{"compound": "Cd2ZnTe3", "space_group": "#9", "method": "DFT-r2SCAN", "volume [Å^3/atom]": 32.9}
{"compound": "PdGe64", "space_group": "#166", "method": "DFT-r2SCAN", "volume [Å^3/atom]": 22.8}